DFT results

Formula; System; Method; Remark; Result
gas-phase reaction BiMe2(NEtMe) → BiMe2 + NEtMe; -; a collision-limit estimate on PBE0-D3(BJ); not checked against measurements; "log10 k∞ (s⁻¹), upper bound, 200 °C 1.4; log10 k∞ (s⁻¹), upper bound, 300 °C 4.6; log10 k∞ (s⁻¹), upper bound, 400 °C 6.8"
gas-phase reaction Sr(EtCp)2 → Sr(EtCp) + EtCp; -; a collision-limit estimate on CCSD(T)//PBE0-D3(BJ); not checked against measurements; "log10 k∞ (s⁻¹), upper bound, 200 °C -21.7; log10 k∞ (s⁻¹), upper bound, 300 °C -14.4; log10 k∞ (s⁻¹), upper bound, 400 °C -9.2"
gas-phase reaction WO(OtBu)4 → WO(OtBu)3 + OtBu; -; a collision-limit estimate on r2SCAN-D4//PBE0-D3(BJ); not checked against measurements; "log10 k∞ (s⁻¹), upper bound, 200 °C -16.9; log10 k∞ (s⁻¹), upper bound, 300 °C -10.1; log10 k∞ (s⁻¹), upper bound, 400 °C -5.4"
gas-phase reaction SnCl4(SMe2) → SnCl4 + Me2S; -; a collision-limit estimate on ωB97M-V//PBE0-D3(BJ); not checked against measurements; log10 k∞ (s⁻¹), upper bound, 200 °C 12.7
gas-phase reaction B(NMe2)2 → B(NMe2) + NMe2; -; a collision-limit estimate on PBE0-D3(BJ); not checked against measurements; "log10 k∞ (s⁻¹), upper bound, 200 °C -18.4; log10 k∞ (s⁻¹), upper bound, 300 °C -11.9; log10 k∞ (s⁻¹), upper bound, 400 °C -7.3"
gas-phase reaction [GaMe2I]2 → 2 GaMe2I; -; a collision-limit estimate on ωB97M-V//PBE0-D3(BJ); not checked against measurements; "log10 k∞ (s⁻¹), upper bound, 200 °C 8.7; log10 k∞ (s⁻¹), upper bound, 300 °C 10.4; log10 k∞ (s⁻¹), upper bound, 400 °C 11.6"
gas-phase reaction AuMe3(PMe3) → AuMe2(PMe3) + Me; -; a collision-limit estimate on ωB97M(2)//PBE0-D3(BJ); not checked against measurements; "log10 k∞ (s⁻¹), upper bound, 200 °C -8.3; log10 k∞ (s⁻¹), upper bound, 300 °C -3.5; log10 k∞ (s⁻¹), upper bound, 400 °C -0.1"
gas-phase reaction W(CO)5(PF3) → W(CO)4(PF3) + CO; -; a collision-limit estimate on ωB97M(2)//PBE0-D3(BJ); not checked against measurements; "log10 k∞ (s⁻¹), upper bound, 200 °C -4.5; log10 k∞ (s⁻¹), upper bound, 300 °C -0.6; log10 k∞ (s⁻¹), upper bound, 400 °C 2.0"
gas-phase reaction NI → N + I; -; a collision-limit estimate on ωB97M(2)//PBE0-D3(BJ); not checked against measurements; "log10 k∞ (s⁻¹), upper bound, 200 °C -1.6; log10 k∞ (s⁻¹), upper bound, 300 °C 1.3; log10 k∞ (s⁻¹), upper bound, 400 °C 3.3"
gas-phase reaction GeH2(thf) → GeH2 + THF; thf: tetrahydrofuran; a collision-limit estimate on PBE0-D3(BJ); not checked against measurements; "log10 k∞ (s⁻¹), upper bound, 200 °C 8.5; log10 k∞ (s⁻¹), upper bound, 300 °C 9.9; log10 k∞ (s⁻¹), upper bound, 400 °C 10.9"
gas-phase reaction LaCl3(py) → LaCl3 + pyridine; py: pyridine; a collision-limit estimate on PBE0-D3(BJ); not checked against measurements; "log10 k∞ (s⁻¹), upper bound, 200 °C 3.8; log10 k∞ (s⁻¹), upper bound, 300 °C 6.4; log10 k∞ (s⁻¹), upper bound, 400 °C 8.1"
gas-phase reaction HfCl3(NH2) → HfCl3 + NH2; -; a collision-limit estimate on PBE0-D3(BJ); not checked against measurements; "log10 k∞ (s⁻¹), upper bound, 200 °C -30.8; log10 k∞ (s⁻¹), upper bound, 300 °C -22.5; log10 k∞ (s⁻¹), upper bound, 400 °C -16.7"
gas-phase reaction SnCl3Br → SnCl2Br + Cl; -; a collision-limit estimate on CCSD(T)//PBE0-D3(BJ); not checked against measurements; "log10 k∞ (s⁻¹), upper bound, 200 °C -20.3; log10 k∞ (s⁻¹), upper bound, 300 °C -13.7; log10 k∞ (s⁻¹), upper bound, 400 °C -9.1"
gas-phase reaction GeH2(PMe3) → GeH2 + PMe3; -; a collision-limit estimate on ωB97M-V//PBE0-D3(BJ); not checked against measurements; "log10 k∞ (s⁻¹), upper bound, 200 °C 2.2; log10 k∞ (s⁻¹), upper bound, 300 °C 4.8; log10 k∞ (s⁻¹), upper bound, 400 °C 6.6"
gas-phase reaction Mn(SiH3)(CO)5 → Mn(SiH3)(CO)4 + CO; -; a collision-limit estimate on r2SCAN-D4//PBE0-D3(BJ); not checked against measurements; "log10 k∞ (s⁻¹), upper bound, 200 °C -4.4; log10 k∞ (s⁻¹), upper bound, 300 °C -0.5; log10 k∞ (s⁻¹), upper bound, 400 °C 2.2"
gas-phase reaction Ba(EtCp)2 → Ba(EtCp) + EtCp; -; a collision-limit estimate on CCSD(T)//PBE0-D3(BJ); not checked against measurements; "log10 k∞ (s⁻¹), upper bound, 200 °C -20.1; log10 k∞ (s⁻¹), upper bound, 300 °C -12.9; log10 k∞ (s⁻¹), upper bound, 400 °C -7.9"
the gas-phase reaction Mg(iPrCp)2 → Mg(iPrCp) + iPrCp; -; a collision-limit estimate on PBE0-D3(BJ); not checked against measurements; "log10 k∞ (s⁻¹), upper bound, 200 °C -14.3; log10 k∞ (s⁻¹), upper bound, 300 °C -8.1; log10 k∞ (s⁻¹), upper bound, 400 °C -3.7"
gas-phase reaction AlCl3(PH3) → AlCl3 + PH3; -; a collision-limit estimate on CCSD(T)//PBE0-D3(BJ); not checked against measurements; "log10 k∞ (s⁻¹), upper bound, 200 °C 9.0; log10 k∞ (s⁻¹), upper bound, 300 °C 10.4; log10 k∞ (s⁻¹), upper bound, 400 °C 11.4"
gas-phase reaction [Sr(Me-amd)2]2 → 2 Sr(Me-amd)2; Me-amd: N,N'-dimethylacetamidinato; a collision-limit estimate on ωB97M(2)//PBE0-D3(BJ); not checked against measurements; "log10 k∞ (s⁻¹), upper bound, 200 °C -2.3; log10 k∞ (s⁻¹), upper bound, 300 °C 1.5; log10 k∞ (s⁻¹), upper bound, 400 °C 4.1"
the gas-phase reaction Ti(NMe2)2(OiPr)2 → Ti(NMe2)(OiPr)2 + NMe2; -; a collision-limit estimate on PBE0-D3(BJ); not checked against measurements; "log10 k∞ (s⁻¹), upper bound, 200 °C -11.9; log10 k∞ (s⁻¹), upper bound, 300 °C -6.3; log10 k∞ (s⁻¹), upper bound, 400 °C -2.3"
the gas-phase reaction HfEt4 → HfEt3 + Et; -; a collision-limit estimate on CCSD(T)//PBE0-D3(BJ); not checked against measurements; "log10 k∞ (s⁻¹), upper bound, 200 °C -15.7; log10 k∞ (s⁻¹), upper bound, 300 °C -9.6; log10 k∞ (s⁻¹), upper bound, 400 °C -5.3"
gas-phase reaction GaH2(NiPr2) → GaH2 + NiPr2; -; a collision-limit estimate on PBE0-D3(BJ); not checked against measurements; "log10 k∞ (s⁻¹), upper bound, 200 °C -15.7; log10 k∞ (s⁻¹), upper bound, 300 °C -9.6; log10 k∞ (s⁻¹), upper bound, 400 °C -5.4"
the gas-phase reaction Al(acac)3 → Al(acac)2 + acac; acac: acetylacetonato; a collision-limit estimate on PBE0-D3(BJ); not checked against measurements; "log10 k∞ (s⁻¹), upper bound, 200 °C -23.8; log10 k∞ (s⁻¹), upper bound, 300 °C -15.9; log10 k∞ (s⁻¹), upper bound, 400 °C -10.3"
gas-phase reaction Ru(tBu-amd)2(CO)2 → Ru(tBu-amd)2(CO) + CO; tBu-amd: N,N'-di-tert-butylacetamidinato; a collision-limit estimate on r2SCAN-D4//PBE0-D3(BJ); not checked against measurements; "log10 k∞ (s⁻¹), upper bound, 200 °C -3.0; log10 k∞ (s⁻¹), upper bound, 300 °C 0.8; log10 k∞ (s⁻¹), upper bound, 400 °C 3.5"
gas-phase reaction Ti(MeCp)(OtBu)3 → Ti(MeCp)(OtBu)2 + OtBu; -; a collision-limit estimate on PBE0-D3(BJ); not checked against measurements; "log10 k∞ (s⁻¹), upper bound, 200 °C -16.8; log10 k∞ (s⁻¹), upper bound, 300 °C -10.1; log10 k∞ (s⁻¹), upper bound, 400 °C -5.5"
gas-phase reaction CuCl → Cu + Cl; -; a collision-limit estimate on PBE0-D3(BJ); not checked against measurements; "log10 k∞ (s⁻¹), upper bound, 200 °C -24.6; log10 k∞ (s⁻¹), upper bound, 300 °C -17.8; log10 k∞ (s⁻¹), upper bound, 400 °C -12.9"
gas-phase reaction LaCp3 → LaCp2 + Cp; -; a collision-limit estimate on PBE0-D3(BJ); not checked against measurements; "log10 k∞ (s⁻¹), upper bound, 200 °C -24.4; log10 k∞ (s⁻¹), upper bound, 300 °C -16.6; log10 k∞ (s⁻¹), upper bound, 400 °C -11.1"
gas-phase reaction MoO2(OEt)2 → MoO2(OEt) + OEt; -; a collision-limit estimate on r2SCAN-D4//PBE0-D3(BJ); not checked against measurements; "log10 k∞ (s⁻¹), upper bound, 200 °C -23.7; log10 k∞ (s⁻¹), upper bound, 300 °C -16.0; log10 k∞ (s⁻¹), upper bound, 400 °C -10.6"
gas-phase reaction SnCl4(NH2Me) → SnCl4 + MeNH2; -; a collision-limit estimate on ωB97M-V//PBE0-D3(BJ); not checked against measurements; "log10 k∞ (s⁻¹), upper bound, 200 °C 9.2; log10 k∞ (s⁻¹), upper bound, 300 °C 10.7; log10 k∞ (s⁻¹), upper bound, 400 °C 11.7"
gas-phase reaction SnCl3(OiPr) → SnCl2(OiPr) + Cl; -; a collision-limit estimate on CCSD(T)//PBE0-D3(BJ); not checked against measurements; "log10 k∞ (s⁻¹), upper bound, 200 °C -21.4; log10 k∞ (s⁻¹), upper bound, 300 °C -14.7; log10 k∞ (s⁻¹), upper bound, 400 °C -10.0"
gas-phase reaction ZnHMe → ZnMe + H; -; a collision-limit estimate on r2SCAN-D4//PBE0-D3(BJ); not checked against measurements; "log10 k∞ (s⁻¹), upper bound, 200 °C -19.2; log10 k∞ (s⁻¹), upper bound, 300 °C -13.0; log10 k∞ (s⁻¹), upper bound, 400 °C -8.5"
gas-phase reaction [SrMe2]2 → 2 SrMe2; -; a collision-limit estimate on ωB97M(2)//PBE0-D3(BJ); not checked against measurements; "log10 k∞ (s⁻¹), upper bound, 200 °C -6.5; log10 k∞ (s⁻¹), upper bound, 300 °C -2.1; log10 k∞ (s⁻¹), upper bound, 400 °C 0.9"